DFT results

Calculations on the reaction IrCp(CO)2* → Ir(cyclo[CCHCHCHCH])(CO)2* + H* on Ir(111) precovered with 5.6 CO per nm² (supercell area of 1.61 nm²) with RPBE//rev-vdW-DF2 yield an E_TS − E(gas-phase reactant) of 1.14 eV and a TS energy shift, covered minus clean surface, gas-referenced of 1.82 eV.
Calculations on the surface reaction CH3OH(ads) → CH3(ads) + OH(ads) on CH2CHCHCH2-covered Mo(110) (1.8 CH2CHCHCH2 per nm²) (supercell area of 1.12 nm²) with RPBE//rev-vdW-DF2 (remark: the layer has a lower arrangement that the search missed; any barrier to entering the layer is left out) yield an E_TS − E(gas-phase reactant) of 0.96 eV.
With rev-vdW-DF2, we obtain for the reaction Ru(C2H5)Cp(CO)2* → Ru(CH3CH)Cp(CO)2* + H* on Ru(10-15) precovered with 8.9 O per nm² (supercell area of 1.69 nm²) (remark: this method missed its lab check on clean surfaces' barriers; the layer has a lower arrangement that the search missed; the layer rearranges into a higher form than its reference, and a lower one may exist; the search may have missed a lower arrangement of the layer; any barrier to entering the layer is left out) an E_TS − E(gas-phase reactant) of -1.02 eV.
Calculations on the reaction Rh(CH2CHCHCH2)(Cp)* → Rh(CH2CHCHCH2)* + (Cp)* on Rh(211) precovered with 1.7 (Cp) per nm² (supercell area of 1.78 nm²) with RPBE//rev-vdW-DF2 (remark: the layer rearranges into a higher form than its reference, and a lower one may exist; the search may have missed a lower arrangement of the layer) yield an E_TS − E(gas-phase reactant) of 0.65 eV.